Relaxed structures from a DFT study of Ge on Ga's site next to N on O's site in Ga2O3 (C2/m)

They can include metastable forms and reference structures, such as a clean host or a free molecule. Learned potentials proposed many of the starting structures, and made any amorphous part.

A periodic cell (Ga67GeNO101, charge +2), relaxed in HSE06:
170
Lattice="-3.3664 -4.563 -11.2802 -1.3865 -12.168 5.6401 -10.8923 6.084 -5.6401" pbc="T T T"
Ga -13.572 1.516 -15.271
O -13.096 -4.57 -13.476
O -13.098 -1.522 -13.491
O -13.117 1.515 -13.496
Ga -10.204 -3.041 -12.945
Ga -10.194 -0.009 -12.948
O -9.203 -1.525 -12.661
O -9.219 -4.563 -12.645
Ga -13.435 -6.084 -12.311
Ga -13.416 -3.045 -12.325
Ga -13.43 -0.006 -12.333
O -5.413 -4.573 -11.655
O -11.541 0.011 -11.653
O -11.546 -6.093 -11.608
O -11.537 -3.047 -11.636
O -13.6 -7.61 -10.889
O -7.468 -6.094 -10.911
O -13.579 -4.581 -10.896
O -7.46 -3.048 -10.928
O -13.581 -1.52 -10.92
Ga -11.7 -10.634 -10.218
Ga -11.726 -7.603 -10.214
Ga -5.571 -6.09 -10.249
Ga -11.698 -4.571 -10.207
Ga -5.584 -3.052 -10.233
Ga -11.7 -1.526 -10.235
Ga -11.712 1.515 -10.248
O -9.772 1.523 -9.956
O -9.815 -7.611 -9.861
O -3.659 -6.09 -9.926
O -9.781 -4.575 -9.875
O -9.788 -1.529 -9.915
Ga -8.808 -9.116 -9.63
Ga -8.812 -6.102 -9.628
Ga -8.797 -3.046 -9.628
Ga -8.804 -0.016 -9.628
O -12.046 -12.155 -9.083
O -5.926 -7.61 -9.087
O -5.938 -4.583 -9.077
O -12.037 -3.046 -9.067
O -5.927 -1.529 -9.079
O -12.028 0.009 -9.081
O -11.916 3.086 -9.106
O -11.99 -9.102 -9.012
O -11.988 -6.11 -9.003
O -8.335 -12.168 -7.859
O -8.353 0.013 -7.853
O -8.469 -9.03 -7.788
O -8.472 -6.183 -7.784
O -8.342 -3.043 -7.847
Ga -5.451 -13.687 -7.296
Ga -5.428 -10.653 -7.303
Ga -5.411 -7.614 -7.337
Ga -5.456 -4.575 -7.307
Ga -11.586 -3.032 -7.292
Ga -5.48 -1.524 -7.301
Ga -11.589 0.004 -7.299
Ga -11.578 3.052 -7.295
Ga -11.592 -9.149 -7.231
Ga -11.596 -6.062 -7.224
O -4.453 -12.174 -7.003
O -10.582 -10.659 -6.995
O -4.446 -9.13 -7.003
O -4.46 -6.089 -7.007
O -10.588 -4.551 -6.98
O -4.493 -3.047 -7.013
O -10.597 -1.515 -7.006
O -10.601 1.527 -7.02
O -10.583 4.57 -7.039
Ga -8.677 -13.704 -6.702
Ga -8.668 -10.689 -6.69
Ga -8.679 -4.525 -6.681
Ga -2.593 -3.058 -6.717
Ga -8.69 -1.506 -6.689
Ga -8.699 1.528 -6.694
Ge -8.64 -7.607 -6.598
N -10.633 -7.605 -6.416
O -6.829 -7.609 -6.075
O -6.8 -13.689 -6.007
O -6.793 -10.632 -6.022
O -12.992 -9.124 -6.008
O -12.995 -6.087 -6.001
O -6.807 -4.585 -6.012
O -6.817 -1.521 -5.997
O -6.824 1.548 -6.023
O -8.841 -12.156 -5.282
O -8.762 -9.094 -5.278
O -8.766 -6.119 -5.27
O -2.711 -4.554 -5.272
O -8.853 -3.055 -5.265
O -2.794 -1.521 -5.278
O -8.859 0.006 -5.277
O -8.854 3.056 -5.301
O -10.961 -7.605 -4.951
Ga -13.263 -7.604 -4.662
Ga -6.959 -12.184 -4.592
Ga -6.891 -9.154 -4.565
Ga -6.898 -6.055 -4.555
Ga -6.98 -3.03 -4.578
Ga -6.99 0.011 -4.584
Ga -6.961 3.05 -4.601
O -5.06 -15.219 -4.273
O -5.053 -12.164 -4.272
O -5.011 -9.123 -4.287
O -5.017 -6.089 -4.28
O -11.166 -4.562 -4.302
O -5.077 -3.058 -4.263
O -11.19 -1.513 -4.262
O -5.084 0.017 -4.273
O -11.183 1.524 -4.267
Ga -4.08 -13.694 -3.979
Ga -4.043 -10.657 -3.982
Ga -10.123 -9.188 -4.028
Ga -4.018 -7.606 -3.977
Ga -10.125 -6.018 -4.019
Ga -4.051 -4.555 -3.98
Ga -10.202 -3.022 -3.966
Ga -4.135 -1.516 -3.971
Ga -10.196 0.005 -3.97
Ga -10.189 3.041 -3.985
O -7.248 -7.606 -3.455
O -7.307 -10.648 -3.439
O -7.312 -4.564 -3.418
O -7.309 -1.516 -3.42
O -7.313 1.538 -3.438
O -9.787 -9.08 -2.265
O -9.784 -6.115 -2.253
O -3.634 -13.69 -2.201
O -3.605 -10.645 -2.206
O -3.586 -7.603 -2.203
O -3.588 -4.555 -2.207
O -9.736 -3.05 -2.192
O -3.603 -1.521 -2.217
O -3.585 1.51 -2.221
Ga -6.852 -10.641 -1.658
Ga -6.824 -7.601 -1.661
Ga -6.837 -4.558 -1.641
Ga -6.848 -1.518 -1.644
O -5.883 -12.168 -1.375
O -5.848 -9.128 -1.381
O -5.843 -6.077 -1.37
O -11.987 -4.562 -1.372
O -5.856 -3.038 -1.347
Ga -3.985 -12.155 -1.071
Ga -3.928 -6.082 -1.05
Ga -3.936 -3.04 -1.05
Ga -3.939 -0.001 -1.055
Ga -3.934 -9.124 -1.047
Ga -10.072 -7.598 -1.028
Ga -10.084 -4.56 -1.034
O -2.043 -9.137 -0.362
O -8.186 -7.592 -0.383
O -2.042 -6.08 -0.362
O -2.042 -3.038 -0.379
O -8.192 -4.575 -0.348
O -4.108 -10.654 0.371
O -4.091 -7.608 0.358
O -10.23 -6.069 0.361
O -4.097 -4.559 0.372
Ga -2.217 -10.64 1.039
Ga -2.199 -4.568 1.036
Ga -2.211 -7.603 1.051
O -6.438 -9.117 1.361
O -6.416 -6.077 1.393
Ga -5.436 -7.609 1.647
Ga -5.463 -10.643 1.652
O -2.416 -12.21 2.178
O -2.53 -9.135 2.205
O -2.559 -6.077 2.212
Ga -2.078 -12.168 3.988

A periodic cell (Ga67GeNO101, charge +1, net moment 1 μB), relaxed in HSE06:
170
Lattice="-3.3664 -4.563 -11.2802 -1.3865 -12.168 5.6401 -10.8923 6.084 -5.6401" pbc="T T T"
Ga -13.558 1.522 -15.266
O -13.096 -4.569 -13.474
O -13.098 -1.52 -13.489
O -13.097 1.526 -13.49
Ga -10.2 -3.046 -12.949
Ga -10.202 -0.013 -12.946
O -9.214 -1.529 -12.653
O -9.219 -4.567 -12.644
Ga -13.45 -6.084 -12.317
Ga -13.438 -3.037 -12.333
Ga -13.433 0.002 -12.332
O -5.408 -4.563 -11.653
O -11.543 -6.091 -11.603
O -11.546 -3.045 -11.649
O -11.548 -0.002 -11.646
O -13.597 -7.596 -10.901
O -7.462 -6.085 -10.916
O -13.592 -4.575 -10.901
O -7.467 -3.049 -10.916
O -13.596 -1.524 -10.919
Ga -11.712 -7.636 -10.263
Ga -11.703 -4.536 -10.264
Ga -11.711 -10.663 -10.243
Ga -5.566 -6.082 -10.234
Ga -5.574 -3.042 -10.236
Ga -11.711 -1.513 -10.239
Ga -11.713 1.51 -10.231
O -3.651 -6.083 -9.921
O -9.807 -4.569 -9.897
O -9.8 -1.523 -9.91
O -9.798 1.521 -9.916
O -9.822 -7.6 -9.826
Ga -8.806 -9.13 -9.616
Ga -8.796 -6.079 -9.623
Ga -8.813 -3.043 -9.624
Ga -8.811 -0.002 -9.621
O -12.05 -12.175 -9.081
O -12.064 -9.135 -9.088
O -5.907 -7.598 -9.071
O -5.904 -4.561 -9.076
O -12.051 -3.042 -9.082
O -5.919 -1.524 -9.075
O -12.05 -0.002 -9.071
O -12.037 3.036 -9.068
O -12.052 -6.075 -9.006
O -8.355 -12.167 -7.845
O -8.348 -9.125 -7.842
O -8.344 -6.067 -7.845
O -8.387 -3.053 -7.838
O -8.36 -0.005 -7.843
Ga -5.455 -13.682 -7.288
Ga -5.454 -10.643 -7.295
Ga -11.631 -9.161 -7.311
Ga -5.431 -7.602 -7.301
Ge -11.605 -6.056 -7.308
Ga -5.435 -4.561 -7.304
Ga -11.626 -3.015 -7.308
Ga -5.465 -1.523 -7.301
Ga -11.595 0.004 -7.295
Ga -11.589 3.039 -7.287
O -4.465 -12.164 -7.002
O -10.61 -10.654 -7.016
O -4.456 -9.128 -7.005
N -10.618 -7.566 -7
O -4.45 -6.08 -7.012
O -10.659 -4.594 -7.037
O -4.46 -3.033 -7.008
O -10.614 -1.526 -7.004
O -10.604 1.519 -7.005
O -10.601 4.566 -7.043
Ga -8.688 -13.69 -6.689
Ga -8.69 -10.648 -6.685
Ga -8.631 -7.6 -6.679
Ga -8.648 -4.563 -6.671
Ga -2.554 -3.043 -6.691
Ga -8.697 -1.521 -6.68
Ga -8.691 1.521 -6.691
O -12.896 -6.058 -6.09
O -6.802 -13.69 -6
O -6.797 -10.646 -6
O -12.953 -9.131 -5.998
O -6.779 -7.596 -6.003
O -6.775 -4.556 -6.002
O -6.805 -1.528 -6.001
O -6.806 1.522 -6.008
O -8.854 -12.167 -5.277
O -8.837 -9.124 -5.279
O -8.832 -6.058 -5.276
O -2.708 -4.559 -5.276
O -8.857 -3.057 -5.28
O -2.689 -1.492 -5.275
O -8.853 -0.008 -5.273
O -8.852 3.044 -5.286
Ga -6.966 -12.168 -4.592
Ga -6.952 -9.13 -4.588
Ga -13.104 -7.637 -4.578
Ga -6.939 -6.079 -4.582
Ga -6.949 -3.038 -4.591
Ga -6.965 -0.004 -4.592
Ga -6.96 3.036 -4.6
O -11.157 -7.601 -4.406
O -5.044 -15.21 -4.274
O -5.05 -12.168 -4.265
O -5.04 -9.123 -4.269
O -5.032 -6.083 -4.266
O -11.18 -4.556 -4.294
O -5.034 -3.035 -4.266
O -11.186 -1.519 -4.262
O -5.047 0.001 -4.274
O -11.182 1.521 -4.262
Ga -4.065 -13.689 -3.977
Ga -4.062 -10.647 -3.981
Ga -10.188 -9.131 -3.995
Ga -4.046 -7.605 -3.979
Ga -10.19 -6.075 -3.991
Ga -4.049 -4.56 -3.978
Ga -10.193 -3.035 -3.973
Ga -4.051 -1.513 -3.981
Ga -10.194 0.001 -3.971
Ga -10.191 3.042 -3.983
O -7.302 -10.646 -3.435
O -7.292 -7.602 -3.438
O -7.282 -4.557 -3.433
O -7.298 -1.526 -3.426
O -7.299 1.518 -3.44
O -3.599 -13.683 -2.202
O -3.602 -10.646 -2.204
O -9.752 -9.12 -2.219
O -3.588 -7.607 -2.202
O -9.75 -6.089 -2.22
O -3.599 -4.559 -2.2
O -9.738 -3.041 -2.196
O -3.592 -1.519 -2.206
O -3.592 1.518 -2.21
Ga -6.85 -10.643 -1.661
Ga -6.835 -7.605 -1.662
Ga -6.826 -4.564 -1.66
Ga -6.84 -1.523 -1.651
O -5.868 -12.168 -1.37
O -5.851 -9.129 -1.369
O -5.845 -6.086 -1.369
O -11.991 -4.559 -1.381
O -5.855 -3.04 -1.334
Ga -3.971 -12.163 -1.059
Ga -10.08 -4.57 -1.053
Ga -3.942 -9.121 -1.045
Ga -10.076 -7.608 -1.05
Ga -3.933 -6.083 -1.045
Ga -3.931 -3.04 -1.045
Ga -3.934 0.001 -1.048
O -2.049 -9.127 -0.357
O -8.185 -7.604 -0.372
O -2.047 -6.081 -0.358
O -8.182 -4.564 -0.371
O -2.043 -3.04 -0.359
O -4.08 -10.666 0.366
O -4.097 -7.607 0.366
O -10.237 -6.082 0.351
O -4.1 -4.556 0.369
Ga -2.206 -10.61 1.067
Ga -2.209 -7.588 1.055
Ga -2.206 -4.556 1.053
O -6.429 -9.129 1.364
O -6.433 -6.082 1.369
Ga -5.443 -10.648 1.656
Ga -5.445 -7.605 1.66
O -2.495 -12.17 2.171
O -2.547 -9.111 2.215
O -2.546 -6.075 2.211
Ga -2.086 -12.165 3.971

A periodic cell (Ga67GeNO101), relaxed in HSE06:
170
Lattice="-3.3664 -4.563 -11.2802 -1.3865 -12.168 5.6401 -10.8923 6.084 -5.6401" pbc="T T T"
Ga -13.566 1.52 -15.257
O -13.097 -4.567 -13.472
O -13.104 -1.52 -13.483
O -13.11 1.52 -13.483
Ga -10.2 -3.037 -12.942
Ga -10.204 0.008 -12.938
O -9.225 -4.563 -12.64
O -9.218 -1.514 -12.646
Ga -13.45 -6.083 -12.311
Ga -13.437 -3.038 -12.326
Ga -13.439 0.004 -12.324
O -11.545 -6.081 -11.603
O -5.416 -4.566 -11.642
O -11.547 -3.041 -11.644
O -11.547 -0.002 -11.642
O -13.594 -7.591 -10.897
O -7.465 -6.088 -10.916
O -13.594 -4.573 -10.9
O -7.467 -3.043 -10.914
O -13.6 -1.525 -10.913
Ga -11.713 -10.652 -10.235
Ga -11.705 -7.618 -10.241
Ga -5.571 -6.088 -10.24
Ga -11.703 -4.544 -10.242
Ga -5.58 -3.047 -10.236
Ga -11.709 -1.508 -10.236
Ga -11.707 1.536 -10.233
O -9.802 -7.6 -9.905
O -3.659 -6.086 -9.906
O -9.8 -4.565 -9.903
O -9.795 -1.521 -9.908
O -9.787 1.52 -9.91
Ga -8.812 -9.124 -9.628
Ga -8.805 -6.083 -9.624
Ga -8.811 -3.043 -9.622
Ga -8.806 -0.002 -9.618
O -12.052 -12.164 -9.071
O -12.04 -9.121 -9.078
O -5.907 -7.611 -9.079
O -5.918 -4.571 -9.076
O -12.037 -3.04 -9.08
O -5.91 -1.523 -9.075
O -12.04 0.006 -9.073
O -12.027 3.062 -9.092
O -12.017 -6.081 -8.994
O -8.356 -12.162 -7.848
O -8.38 -9.11 -7.846
O -8.352 -6.083 -7.847
O -8.379 -3.057 -7.839
O -8.352 -0.007 -7.842
Ga -5.453 -10.653 -7.305
Ga -11.608 -9.126 -7.304
Ga -5.44 -7.612 -7.306
Ge -11.645 -6.081 -7.252
Ga -5.449 -4.571 -7.306
Ga -11.608 -3.035 -7.304
Ga -5.439 -1.518 -7.298
Ga -11.585 0.002 -7.297
Ga -11.587 3.049 -7.315
O -10.635 -7.544 -7.051
O -4.467 -12.174 -7.013
O -10.603 -10.632 -7.014
O -4.457 -9.135 -7.012
O -4.461 -6.09 -7.01
O -10.635 -4.618 -7.049
O -4.472 -3.05 -7.012
O -10.602 -1.53 -7.01
O -10.599 1.525 -7.01
O -10.597 4.566 -7
Ga -8.688 -13.687 -6.691
Ga -8.69 -10.643 -6.69
Ga -8.665 -7.595 -6.683
Ga -8.666 -4.572 -6.679
Ga -2.559 -3.038 -6.678
Ga -8.687 -1.524 -6.682
Ga -8.684 1.518 -6.682
O -6.801 -13.69 -6.014
O -6.803 -10.64 -6.013
O -12.934 -9.153 -6.015
O -6.79 -7.603 -6.012
N -12.934 -6.082 -6.013
O -6.792 -4.569 -6.005
O -6.796 -1.527 -6.004
O -6.793 1.515 -6.003
O -8.851 -12.165 -5.278
O -8.856 -9.112 -5.288
O -8.85 -6.084 -5.29
O -2.711 -4.573 -5.273
O -8.853 -3.053 -5.282
O -2.736 -1.561 -5.279
O -8.848 -0.004 -5.273
O -8.847 3.041 -5.271
Ga -6.965 -12.171 -4.597
Ga -6.962 -9.126 -4.597
Ga -13.084 -7.563 -4.636
Ga -6.951 -6.083 -4.594
Ga -6.957 -3.04 -4.592
Ga -6.956 0 -4.592
Ga -6.96 3.043 -4.591
O -5.056 -15.22 -4.284
O -5.054 -12.167 -4.288
O -5.052 -9.116 -4.29
O -11.155 -7.608 -4.261
O -5.044 -6.083 -4.27
O -11.153 -4.555 -4.257
O -5.055 -3.048 -4.259
O -11.174 -1.518 -4.263
O -5.048 -0.002 -4.262
O -11.178 1.519 -4.264
Ga -4.078 -13.695 -3.991
Ga -4.076 -10.641 -3.991
Ga -10.187 -9.13 -3.97
Ga -4.057 -7.604 -3.979
Ga -10.185 -6.083 -3.969
Ga -4.055 -4.562 -3.981
Ga -10.184 -3.035 -3.963
Ga -4.057 -1.526 -3.983
Ga -10.188 0.001 -3.97
Ga -10.194 3.043 -3.979
O -7.297 -10.646 -3.439
O -7.306 -7.601 -3.443
O -7.307 -4.564 -3.439
O -7.306 -1.522 -3.428
O -7.3 1.521 -3.433
O -3.619 -13.713 -2.228
O -3.619 -10.62 -2.228
O -9.726 -9.131 -2.196
O -3.605 -7.602 -2.205
O -9.724 -6.084 -2.195
O -3.602 -4.563 -2.204
O -9.723 -3.033 -2.186
O -3.613 -1.524 -2.202
O -3.616 1.523 -2.204
Ga -6.83 -10.652 -1.66
Ga -6.85 -7.601 -1.665
Ga -6.843 -4.563 -1.665
Ga -6.844 -1.52 -1.651
O -5.833 -12.168 -1.375
O -5.864 -9.117 -1.378
O -5.857 -6.082 -1.375
O -11.983 -4.561 -1.362
O -5.86 -3.042 -1.363
Ga -3.892 -12.166 -1.063
Ga -3.936 -0.001 -1.053
Ga -3.95 -9.127 -1.039
Ga -10.075 -7.607 -1.042
Ga -3.938 -6.086 -1.046
Ga -10.075 -4.564 -1.043
Ga -3.937 -3.043 -1.048
O -2.043 -9.095 -0.376
O -8.187 -7.601 -0.36
O -2.041 -6.079 -0.365
O -8.184 -4.56 -0.362
O -2.041 -3.042 -0.371
O -4.124 -10.605 0.359
O -4.101 -7.593 0.363
O -10.236 -6.077 0.371
O -4.099 -4.56 0.363
Ga -2.192 -10.685 1.003
Ga -2.202 -7.615 1.042
Ga -2.2 -4.568 1.039
O -6.442 -9.12 1.378
O -6.434 -6.081 1.369
Ga -5.445 -10.643 1.655
Ga -5.445 -7.604 1.655
O -2.566 -12.165 2.229
O -2.526 -9.143 2.185
O -2.542 -6.088 2.201
Ga -2.084 -12.166 3.984
Ga -2.089 -9.134 3.962

A periodic cell (Ga67GeNO101, charge +2), relaxed in DD-r2SCAN (26.5% exact exchange):
170
Lattice="-3.3153 -4.5262 -11.2031 -1.3831 -12.0698 5.6015 -10.7797 6.0349 -5.6015" pbc="T T T"
Ga -13.41 1.503 -15.164
O -12.938 -4.534 -13.383
O -12.94 -1.511 -13.396
O -12.958 1.502 -13.402
Ga -10.087 -3.018 -12.856
Ga -10.078 -0.011 -12.859
O -9.105 -4.528 -12.561
O -9.089 -1.514 -12.576
Ga -13.282 -6.037 -12.227
Ga -13.264 -3.022 -12.239
Ga -13.277 -0.006 -12.246
O -5.338 -4.537 -11.569
O -11.402 -3.024 -11.552
O -11.406 0.009 -11.567
O -11.411 -6.045 -11.527
O -7.372 -3.024 -10.856
O -13.454 -7.55 -10.819
O -7.379 -6.045 -10.839
O -13.432 -4.545 -10.825
O -13.434 -1.509 -10.847
Ga -5.501 -6.042 -10.176
Ga -5.513 -3.029 -10.162
Ga -11.571 -1.515 -10.164
Ga -11.582 1.501 -10.176
Ga -11.571 -10.55 -10.149
Ga -11.595 -7.543 -10.148
Ga -11.568 -4.535 -10.139
O -3.608 -6.042 -9.851
O -9.662 1.51 -9.886
O -9.705 -7.55 -9.79
O -9.671 -4.539 -9.804
O -9.679 -1.517 -9.844
Ga -8.701 -9.045 -9.561
Ga -8.704 -6.054 -9.56
Ga -8.69 -3.022 -9.561
Ga -8.697 -0.016 -9.561
O -11.922 -12.058 -9.019
O -11.868 -9.03 -8.953
O -5.862 -7.549 -9.02
O -5.874 -4.548 -9.012
O -11.913 -3.023 -9.004
O -5.861 -1.517 -9.016
O -11.904 0.008 -9.017
O -11.789 3.06 -9.042
O -11.866 -6.062 -8.945
O -8.233 -12.071 -7.804
O -8.24 -3.02 -7.793
O -8.251 0.013 -7.799
O -8.369 -8.956 -7.733
O -8.372 -6.136 -7.73
Ga -5.366 -10.567 -7.252
Ga -5.347 -7.553 -7.283
Ga -5.393 -4.538 -7.256
Ga -5.419 -1.513 -7.251
Ga -5.389 -13.577 -7.245
Ga -11.477 -9.078 -7.186
Ga -11.481 -6.013 -7.179
Ga -11.468 -3.009 -7.242
Ga -11.471 0.002 -7.247
Ga -11.459 3.026 -7.244
O -4.394 -12.076 -6.957
O -4.387 -9.057 -6.955
O -4.4 -6.04 -6.96
O -4.433 -3.023 -6.967
O -10.481 -1.504 -6.96
O -10.485 1.513 -6.973
O -10.469 4.532 -6.988
O -10.467 -10.574 -6.949
O -10.473 -4.516 -6.935
Ga -8.579 -13.594 -6.655
Ga -2.552 -3.034 -6.667
Ga -8.572 -10.603 -6.643
Ge -8.544 -7.547 -6.55
Ga -8.583 -4.49 -6.635
Ga -8.593 -1.495 -6.642
Ga -8.602 1.516 -6.647
N -10.523 -7.545 -6.38
O -6.721 -13.579 -5.961
O -6.714 -10.546 -5.976
O -12.854 -9.052 -5.963
O -6.749 -7.547 -6.028
O -12.858 -6.037 -5.957
O -6.728 -4.55 -5.967
O -6.737 -1.51 -5.952
O -6.744 1.534 -5.978
O -8.762 3.03 -5.266
O -8.749 -12.059 -5.249
O -8.672 -9.019 -5.243
O -8.676 -6.073 -5.236
O -2.675 -4.519 -5.237
O -8.761 -3.031 -5.232
O -2.754 -1.51 -5.244
O -8.767 0.005 -5.244
O -10.854 -7.544 -4.911
Ga -6.885 -12.086 -4.56
Ga -13.116 -7.543 -4.632
Ga -6.915 0.009 -4.554
Ga -6.887 3.024 -4.569
Ga -6.818 -9.081 -4.534
Ga -6.825 -6.008 -4.524
Ga -6.905 -3.007 -4.548
O -4.956 -9.05 -4.254
O -11.053 -4.526 -4.271
O -5.005 -15.097 -4.239
O -4.998 -12.066 -4.239
O -4.962 -6.042 -4.247
O -5.02 -3.035 -4.231
O -11.077 -1.5 -4.229
O -5.027 0.014 -4.241
O -11.071 1.512 -4.233
Ga -4.027 -13.584 -3.951
Ga -3.99 -10.572 -3.954
Ga -10.018 -9.111 -3.999
Ga -10.021 -5.973 -3.99
Ga -3.998 -4.521 -3.951
Ga -10.078 3.016 -3.955
Ga -3.965 -7.546 -3.948
Ga -10.092 -2.998 -3.939
Ga -4.079 -1.506 -3.944
Ga -10.086 0.005 -3.942
O -7.238 -10.562 -3.414
O -7.179 -7.546 -3.429
O -7.242 -4.528 -3.395
O -7.24 -1.505 -3.397
O -7.243 1.523 -3.414
O -3.584 -13.58 -2.186
O -3.557 -10.56 -2.19
O -9.684 -9.006 -2.247
O -3.537 -7.542 -2.186
O -9.681 -6.067 -2.237
O -3.538 -4.519 -2.191
O -9.63 -3.027 -2.178
O -3.553 -1.511 -2.202
O -3.535 1.496 -2.205
Ga -6.786 -10.556 -1.646
Ga -6.758 -7.541 -1.649
Ga -6.772 -4.522 -1.63
Ga -6.782 -1.506 -1.634
O -5.82 -12.071 -1.367
O -5.785 -9.055 -1.373
O -5.78 -6.029 -1.362
O -11.868 -4.526 -1.363
O -5.793 -3.014 -1.341
Ga -3.94 -12.058 -1.06
Ga -3.89 -9.051 -1.038
Ga -9.973 -7.538 -1.018
Ga -3.884 -6.034 -1.04
Ga -9.984 -4.525 -1.028
Ga -3.893 -3.016 -1.041
Ga -3.896 -0.003 -1.046
O -2.019 -9.063 -0.354
O -8.103 -7.532 -0.375
O -2.018 -6.031 -0.353
O -2.018 -3.015 -0.369
O -8.109 -4.54 -0.344
O -4.069 -10.569 0.367
O -4.054 -7.547 0.354
O -10.134 -6.021 0.356
O -4.059 -4.523 0.367
Ga -2.196 -10.554 1.033
Ga -2.192 -7.541 1.045
Ga -2.18 -4.531 1.031
O -6.38 -9.045 1.355
O -6.358 -6.029 1.386
Ga -5.407 -10.558 1.643
Ga -5.381 -7.549 1.637
O -2.398 -12.113 2.165
O -2.516 -9.061 2.192
O -2.547 -6.027 2.2
Ga -2.068 -12.07 3.962

A periodic cell (Ga67GeNO101, charge +1, net moment 1 μB), relaxed in DD-r2SCAN (26.5% exact exchange):
170
Lattice="-3.3153 -4.5262 -11.2031 -1.3831 -12.0698 5.6015 -10.7797 6.0349 -5.6015" pbc="T T T"
Ga -13.399 1.51 -15.16
O -12.941 -4.532 -13.382
O -12.944 -1.508 -13.396
O -12.941 1.514 -13.397
Ga -10.088 -3.023 -12.861
Ga -10.089 -0.015 -12.857
O -9.109 -4.532 -12.56
O -9.103 -1.518 -12.569
Ga -13.301 -6.035 -12.232
Ga -13.289 -3.013 -12.247
Ga -13.283 0.002 -12.246
O -5.335 -4.527 -11.569
O -11.415 -3.021 -11.565
O -11.416 -0.002 -11.562
O -11.412 -6.042 -11.521
O -13.453 -7.534 -10.83
O -7.376 -6.036 -10.846
O -13.448 -4.538 -10.83
O -7.381 -3.024 -10.846
O -13.452 -1.512 -10.847
Ga -11.585 -10.577 -10.174
Ga -11.586 -7.573 -10.193
Ga -5.498 -6.033 -10.164
Ga -11.577 -4.5 -10.194
Ga -5.506 -3.018 -10.166
Ga -11.585 -1.501 -10.169
Ga -11.587 1.498 -10.161
O -9.714 -7.539 -9.756
O -3.602 -6.034 -9.849
O -9.7 -4.533 -9.826
O -9.693 -1.511 -9.84
O -9.691 1.509 -9.845
Ga -8.702 -9.057 -9.55
Ga -8.691 -6.031 -9.557
Ga -8.708 -3.019 -9.558
Ga -8.707 -0.002 -9.555
O -11.929 -12.077 -9.018
O -11.944 -9.062 -9.027
O -5.844 -7.537 -9.008
O -5.843 -4.525 -9.013
O -11.929 -3.019 -9.019
O -5.857 -1.513 -9.013
O -11.929 -0.002 -9.008
O -11.917 3.011 -9.004
O -11.931 -6.024 -8.946
O -8.255 -12.07 -7.792
O -8.247 -9.052 -7.789
O -8.245 -6.018 -7.791
O -8.287 -3.029 -7.785
O -8.259 -0.005 -7.79
Ga -11.518 -9.093 -7.263
Ga -5.371 -7.541 -7.251
Ge -11.49 -6.005 -7.26
Ga -5.378 -4.524 -7.254
Ga -11.508 -2.989 -7.258
Ga -5.407 -1.511 -7.252
Ga -5.396 -13.571 -7.239
Ga -5.396 -10.557 -7.245
Ga -11.478 0.005 -7.245
Ga -11.473 3.015 -7.237
O -4.41 -12.065 -6.956
O -10.497 -10.57 -6.971
O -4.4 -9.055 -6.96
N -10.508 -7.506 -6.962
O -4.394 -6.03 -6.966
O -10.545 -4.556 -6.991
O -4.404 -3.008 -6.963
O -10.5 -1.512 -6.959
O -10.49 1.507 -6.96
O -10.487 4.53 -6.995
Ga -8.593 -13.58 -6.643
Ga -8.595 -10.563 -6.639
Ga -8.535 -7.54 -6.633
Ga -8.559 -4.526 -6.625
Ga -2.518 -3.019 -6.643
Ga -8.602 -1.508 -6.635
Ga -8.596 1.508 -6.644
O -6.725 -13.58 -5.955
O -6.721 -10.56 -5.955
O -12.818 -9.057 -5.952
O -6.701 -7.536 -5.958
O -12.762 -6.009 -6.043
O -6.701 -4.519 -5.957
O -6.729 -1.517 -5.956
O -6.729 1.509 -5.962
O -8.762 3.019 -5.253
O -8.764 -12.069 -5.245
O -8.749 -9.05 -5.247
O -8.745 -6.011 -5.244
O -2.676 -4.522 -5.243
O -8.768 -3.033 -5.248
O -2.657 -1.48 -5.242
O -8.764 -0.008 -5.24
Ga -6.895 -12.07 -4.561
Ga -6.881 -9.056 -4.557
Ga -6.869 -6.03 -4.552
Ga -6.879 -3.015 -4.561
Ga -6.893 -0.004 -4.561
Ga -6.888 3.011 -4.569
Ga -12.973 -7.575 -4.545
O -11.049 -7.54 -4.363
O -11.069 -4.52 -4.261
O -4.992 -15.088 -4.241
O -4.998 -12.07 -4.232
O -4.988 -9.05 -4.236
O -4.98 -6.035 -4.234
O -4.982 -3.011 -4.235
O -11.075 -1.507 -4.23
O -4.995 0 -4.243
O -11.072 1.509 -4.23
Ga -4.013 -10.561 -3.953
Ga -10.082 -9.057 -3.965
Ga -3.997 -7.544 -3.951
Ga -10.082 -6.028 -3.961
Ga -4.002 -1.502 -3.954
Ga -10.083 3.018 -3.955
Ga -4.016 -13.579 -3.949
Ga -4.001 -4.524 -3.95
Ga -10.086 -3.011 -3.945
Ga -10.087 0.001 -3.944
O -7.236 -10.56 -3.411
O -7.227 -7.541 -3.414
O -7.218 -4.521 -3.409
O -7.233 -1.514 -3.403
O -7.233 1.505 -3.416
O -3.552 -13.572 -2.187
O -3.556 -10.561 -2.189
O -9.648 -9.047 -2.203
O -3.542 -7.546 -2.187
O -9.645 -6.039 -2.202
O -3.554 -4.523 -2.185
O -9.635 -3.017 -2.181
O -3.547 -1.507 -2.192
O -3.547 1.505 -2.195
Ga -6.788 -10.558 -1.65
Ga -6.773 -7.545 -1.651
Ga -6.765 -4.528 -1.649
Ga -6.779 -1.512 -1.641
O -5.808 -12.07 -1.364
O -5.792 -9.056 -1.363
O -5.786 -6.038 -1.363
O -11.874 -4.522 -1.373
O -5.796 -3.016 -1.329
Ga -3.93 -12.065 -1.05
Ga -3.902 -9.048 -1.037
Ga -9.979 -7.547 -1.041
Ga -3.893 -6.034 -1.037
Ga -9.981 -4.533 -1.044
Ga -3.891 -3.016 -1.038
Ga -3.894 0.001 -1.041
O -2.026 -9.054 -0.35
O -8.105 -7.544 -0.365
O -2.025 -6.032 -0.352
O -8.102 -4.527 -0.364
O -2.021 -3.016 -0.352
O -10.144 -6.034 0.346
O -4.045 -10.58 0.36
O -4.062 -7.546 0.36
O -4.065 -4.519 0.363
Ga -2.192 -7.527 1.048
Ga -2.189 -4.52 1.046
Ga -2.189 -10.525 1.06
O -6.373 -9.055 1.357
O -6.378 -6.033 1.363
Ga -5.391 -10.563 1.645
Ga -5.393 -7.544 1.649
O -2.485 -12.072 2.157
O -2.535 -9.038 2.201
O -2.535 -6.026 2.196
Ga -2.079 -12.066 3.944
